{"compound": "La2YMoO6", "space_group": "No. 1", "method": "DFT (PBEsol)", "remark": "not the ground state", "volume per atom [Å3/atom]": 15.1}